Simulation summary

harmonic transition-state theory on r²SCAN+rVV10//rev-vdW-DF2 gives the reaction AlCpI2* → AlI2* + (Cp)* on Al-terminated NiAl(100) (remark: the same calculation in rev-vdW-DF2 missed its lab check on barriers) a log10 of the reactive sticking coefficient at 300 °C of 0.0.
PBEsol on HSE06 geometries gives the Al–O complex (Al_{C}–O_{C}) in cubic diamond (carbon) (charge 0, spin 1/2, about Cs symmetry, nucleus: Al with 1 O at 1.71 Å and 3 C at 1.77 to 1.80 Å, part of the defect, 2.66 Å from the atom with the most spin) an aluminum-27 nuclear quadrupole coupling eQV_zz/h of 23.1 MHz and a Voronoi spin population of the atom of 0.010 electrons.
LAK on r²SCAN geometries gives an In atom (bonded to 5 O at 2.04 to 2.18 Å) in amorphous In-Ga-O with In:Ga = 2:1 (pristine, quenched model 3) (remark: such values missed their lab check, which had only other elements; a learned potential made the glass) a ¹¹⁵In NMR quadrupolar coupling parameter C_Q of 248 MHz.
LAK on r²SCAN geometries gives an O atom (bonded to 2 Ga and 1 Zn; 2.56 Å from the defect) at an O vacancy holding one H (charge -1; as H on metal; the missing O was bonded to 3 Ga; nearest metals Ga at 1.9 Å, Ga at 2.0 Å, Ga at 2.5 Å, Ga at 2.9 Å and Zn at 3.0 Å) in amorphous Ga-Zn-O with Ga:Zn = 5:1 (remark: such values missed their lab check; a learned potential made the glass; metals trap two of the electrons; includes a lasting rearrangement of the glass) a ¹⁷O NMR quadrupolar coupling parameter C_Q of 3.46 MHz.
LAK on r²SCAN geometries predicts that an O atom (bonded to 1 Ga and 2 Zn at 1.80 to 1.94 Å) in a-In–Ga–Zn–O with cation ratio In:Ga:Zn = 1:3:6 (pristine, quenched model 7) (remark: such values missed their lab check; a learned potential made the glass) has a ¹⁷O NMR quadrupolar coupling parameter C_Q of 4.68 MHz.
LAK on r²SCAN geometries gives a Ga atom (bonded to 4 O; 2.81 Å from the defect) at interstitial H (charge -1; as a hydroxyl; nearest metals Zn at 2.3 Å, Ga at 2.3 Å, In at 2.5 Å, Ga at 2.8 Å and Ga at 3.0 Å) in a-In–Ga–Zn–O with cation ratio In:Ga:Zn = 1:4:1 (remark: such values missed their lab check; a learned potential made the glass; metals trap two of the electrons, and in HSE06 such forms are almost never as stable as charge +1) a ⁷¹Ga NMR quadrupolar coupling parameter C_Q of -12.6 MHz.
CCSD(T)//ωB97X-D3(BJ) gives the gas-phase dissociative ionization e⁻ + ZnCl2(OMe2) → ZnCl2 + Me2O⁺ + 2 e⁻ (remark: not checked against measurements) a thermochemical threshold at 0 K of 10.74 eV.
r2SCAN gives an O atom (bonded to 1 Ga and 3 Zn; 3.74 Å from the defect) at an O vacancy (charge 0; the missing O was bonded to 2 Ga and 1 Zn; nearest metals Ga at 1.5 Å, Ga at 1.5 Å, Zn at 2.1 Å, Zn at 3.0 Å and Zn at 3.4 Å) in amorphous Ga-Zn-O with Ga:Zn = 1:5 (remark: such values missed their lab check; a learned potential made the glass; the sign means little, as η is near 1) a ¹⁷O NMR quadrupolar coupling parameter C_Q of -2.32 MHz and an asymmetry parameter of the nuclear quadrupole interaction of 1.